Simulation summary

| crystal | symmetry | case | method | result |
|---|---|---|---|---|
| CaP₂N₄ | Cc | V_Ca× defect, 28 atoms per supercell, pure elements as reference | GGA-PBEsol | defect formation enthalpy ΔH_f 7.46 eV |
| AgIn2SbTe2 | Cmc21 | - | r2SCAN meta-GGA | ΔE_f -0.26 eV atom⁻¹ |
| zirconium aluminum silicide ZrAl₂Si | I4/mmm | - | r2SCAN+rVV10 | electronic density of states near the Fermi level (within about 0.2 eV) 0.391 states/eV per atom; average v_F 5.509 10⁵ m/s |
| Hg₂ZnSeTe₂ | Cm | (0 1 0)-oriented surface, 6.6 Å thin film | GGA-PBEsol | IP 5.17 eV |